| Compound | Case | Theory | Remark | Result |
|---|---|---|---|---|
| SiHBr2 adsorbed on Si-terminated ZrSi2(021) (axes c < a < b) | - | rev-vdW-DF2 | - | adsorbate net charge from Bader charge analysis -0.41 e; adsorption-induced work function shift Δφ for a surface area of 0.92 nm² per adsorbate 0.00 eV; largest harmonic frequency of the adsorbed species 1738 cm-1 |
| atomic F adsorbed on Ir(111) precovered with 16.5 Si per nm² | 1.03 nm² cell | rev-vdW-DF2 | the layer has a lower arrangement that the search missed; the layer is metastable | adsorbate net charge from Bader charge analysis -0.86 e; Δφ on adsorption 0.26 eV; largest harmonic frequency of the adsorbed species 633 cm-1 |
| ScCp3 adsorbed on bare Cu(111) | molecular adsorption, coverage 1.14 nm⁻² | r²SCAN+rVV10 | partly dissociated, with a bond stretched by over 18% | Q_Bader(adsorbate), net -0.02 e; ΔΦ -1.60 eV |
| BuNH2 adsorbed on W(110), with half a layer of O in threefold hollows (2×1) | coverage 0.88 per nm², intact | r²SCAN+rVV10 | - | Q_Bader(adsorbate), net 0.12 e; ΔΦ -1.06 eV |
| CH3C on the (10-15) surface of ruthenium | - | rev-vdW-DF2 | - | adsorbate net charge from Bader charge analysis -0.53 e; adsorption-induced work function shift Δφ for a surface area of 1.35 nm² per adsorbate -0.17 eV; largest harmonic frequency of the adsorbed species 2956 cm-1 |
| SiCl3(ads) on TiSi2(021) (C49 structure, Si termination, a < c < b) | - | rev-vdW-DF2 | - | adsorbate net charge from Bader charge analysis -0.31 e; adsorption-induced work function shift Δφ for a surface area of 1.36 nm² per adsorbate 0.11 eV; largest harmonic frequency of the adsorbed species 532 cm-1 |
| atomic H adsorbed on Al-terminated RuAl(100) precovered with 1.9 tmm per nm² | 1.07 nm² cell, tmm: trimethylenemethane | rev-vdW-DF2 | - | adsorbate net charge from Bader charge analysis -0.76 e; Δφ on adsorption 0.28 eV; largest harmonic frequency of the adsorbed species 1680 cm-1 |
| NH2 on Mo(110) with 1.8 preadsorbed CH2CHCH2 per nm² | surface cell area 1.12 nm² | rev-vdW-DF2 | - | adsorbate net charge from Bader charge analysis -0.53 e; Δφ on adsorption -0.25 eV; largest harmonic frequency of the adsorbed species 3390 cm-1 |